Computed values

Task: estimate the rev-vdW-DF2//r²SCAN+rVV10 result for the etch step (*Si)3SiF + H2O(g) → (*Si)3Si(OH) + HF(g) (H2O replacing F) on F-terminated Si(111) (one F per surface Si atom) (1.15 nm² surface cell) (remark: not checked against measurements).
Answer: pre-reaction adsorption energy (negative = favorable) -0.22 eV, ΔE_rxn with reactants and products at infinite separation 0.24 eV, ΔE_rxn from isolated reactants to adsorbed products (before desorption) 0.02 eV and desorption energy E_des of the volatile product 0.22 eV

Task: estimate the optB88-vdW on rev-vdW-DF2 geometries result for an ordered monolayer of the carboxylic acid C3H6O2 (R-COOH → RCOO* + H*, R = ethyl, H* on a surface anion) on bare (001) surface of the monoclinic polymorph of HfO2 (coverage 3.79 molecules nm⁻², 1 per surface cell) (remark: not checked against measurements; includes a rearrangement of the surface).
Answer: average reaction energy per adsorbate (uncoated surface and gas as reference, negative = favourable) -2.64 eV

Q: What does DFT-r2SCAN give for an In atom (neighbours O at 2.04, 2.11, 2.12, 2.27 and 2.40 Å; nearest metal Zn at 3.27 Å; 5.8 Å from the defect) at an O vacancy (charge +1; the missing O was bonded to 1 In and 3 Zn; nearest metals In at 1.8 Å, Zn at 1.9 Å, Zn at 2.2 Å, Zn at 2.6 Å and Zn at 3.3 Å) in amorphous In-Zn oxide (In:Zn = 1:1) (remark: not checked against measurements; a learned potential made the glass; it may ionize in a larger cell; this method's Ga and In couplings were 30 to 70% too small in two measured radicals; the isotropic part lacks core polarization; this form is never the stable one in HSE06)?
A: The Fermi contact term for ¹¹⁵In is 67.5 MHz, the smallest-magnitude principal value of the ¹¹⁵In hyperfine tensor is 66.7 MHz, the middle eigenvalue of the In-115 hyperfine matrix (ordered by magnitude) is 66.7 MHz and the principal value of A(¹¹⁵In) with the largest magnitude is 69.0 MHz.

Task: estimate the DFT (LDA) result for perovskite SrTiO3:Hf (2 Hf_Ti per 8 f.u.) (one quasi-random cell, stress-free, space group Cmc21, pseudocubic axes a ≤ b ≤ c, single domain at 0 K and fixed strain) (remark: the same calculation in r2SCAN+rVV10 missed its lab check; a very soft mode makes the permittivity uncertain along one axis; functionals give different space groups; the cell is polar, so this may be a frozen ferroelectric's response; omits the quantum motion that keeps real SrTiO3 non-polar).
Answer: avg. static dielectric constant κ 293, static κ along the a axis 408, static permittivity εb 408 and static εr along c 61.7

Q: What does r²SCAN+rVV10 give for the SiH2I2 + bare siloxane-terminated α-quartz SiO2(0001) system (adsorbed without dissociation, 0.70/nm²)?
A: The smallest interatomic distance between non-bonded adsorbate Si and surface O atoms is 3.27 Å, the largest change in d(I–Si) from the free to the adsorbed molecule is 0.007 Å and the largest change in d(Si–H) from the free to the adsorbed molecule is -0.002 Å.

Q: What does HSE06 on r²SCAN geometries give for Si3Ge (P-4m2) with a substitutional Sb concentration of 7.5×10²⁰/cm³ (2.08% of Si lattice sites) (ordered alloy, periodic array of neutral dopants, site beside 2 Si and 2 Ge, at the undoped r2SCAN lattice, site symmetry mm2, no spin-orbit coupling) (remark: this method missed its lab check; another form is close in energy, and other methods may prefer it)?
A: The calculated ΔEg (undoped host, same electron density, jellium background) is -0.038 eV.

Q: What does PBE0-D3(BJ) give for gaseous Y(OEt)3?
A: The distance from the central Y to the ligand O atom is 2.026 Å, the IAO charge on the central Y is 1.43 e and the Bader charge of the central Y atom is 2.24 e.

Task: estimate the ωB97M-V without VV10//ωB97X-D3(BJ) result for gaseous TiCl4(NH3) (name: amminetetrachlorotitanium) (remark: not checked against measurements).
Answer: mean static electronic polarizability ⟨α⟩ 16.2 Å^3

Task: estimate the r²SCAN+rVV10//rev-vdW-DF2 result for Ta(NH)Cl3* → TaNCl3* + H* on the N-terminated ε-TaN(10-11) surface (remark: this method puts whole depositions too far uphill).
Answer: surface reaction energy ΔE, each adsorbate in its own cell -1.00 eV

Q: What does r²SCAN-D4/SMD//B3LYP-D4 with no outer waters give for the aqueous conversion of [Fe(H2PO2)(H2O)5]²⁺ (octahedral, sextet, ligand bound by 1 O) to [Fe(H2PO2)(H2O)6]²⁺ (pentagonal bipyramidal, sextet, ligand bound by 1 O) (balanced by liquid water; ligand, in any protonation state: hypophosphite) (remark: not checked against measurements)?
A: The standard ΔG at 25 °C is 30.9 kJ mol⁻¹.

Task: estimate the r²SCAN+rVV10 result for a substrate-free film with 6 layers of cations cut parallel to (100) from a theta-phase Al2O3 crystal (C2/m) (indexed on a 11.8 × 2.9 × 5.6 Å cell, 2×1 cell, with 2 × (O replaced by NH) on each face per 33 Å² cell) (remark: not checked against measurements).
Answer: average bond length d_avg between surface NH and its 3 coordinating cations 1.95 Å, average Bader charge per surface NH group with 3 cation neighbors -1.58 e, average surface M–O_3c bond length 1.85 Å and mean Bader charge of 3-coordinate oxygen at the surface -1.68 e

Task: estimate the ωB97M-V/C-PCM//B3LYP-D4 result for the aqueous cleavage of the In-O bond of [In(OH)3-OSi(OH)3]⁻ (a cluster model of a silicate of In) by F⁻ (microsolvated by 3 additional H2O, etchant at 1 M, associative route (new group binds the metal first), not the lowest identified) (remark: this method missed its lab check; continuum solvation is poor at so high a charge; the metal has fewer neighbors than in many solids, so may react far more easily than its film; the metal may hold too few waters; ωB97M-V's barriers on metals are below measured ones; forms with a further bridge, which can be much lower, were left out).
Answer: activation free energy at 25 °C (largest rise from the reactants or any earlier minimum) 31.4 kJ mol⁻¹